crystal & symmetry & system & theory & remark & result \\
\hline
SrZrO3 & Pnma & Al on Zr's site, in the growth that favours it most & r²SCAN with HSE06 band edges & further charges may be stable & charge-state +2 formation energy (E$_{F}$ at the VB maximum) -0.14 eV; charge-state +1 formation energy (E$_{F}$ at the VB maximum) 0.87 eV; charge-state 0 formation energy (E$_{F}$ at the VB maximum) 1.73 eV; charge-state -1 formation energy (E$_{F}$ at the VB maximum) 2.86 eV \\
Cu$_{2}$CdSiSe$_{3}$S & Cm & point defect V$_{Si}$, in the growth regime where the defect forms most readily & r²SCAN with HSE06 band edges & further charges may be stable & charge-state +2 formation energy (E$_{F}$ at the VB maximum) 2.62 eV; charge-state +1 formation energy (E$_{F}$ at the VB maximum) 3.14 eV; charge-state 0 formation energy (E$_{F}$ at the VB maximum) 3.91 eV; charge-state -1 formation energy (E$_{F}$ at the VB maximum) 4.92 eV; charge-state -3 formation energy (E$_{F}$ at the VB maximum) 6.62 eV; charge-state -4 formation energy (E$_{F}$ at the VB maximum) 8.67 eV \\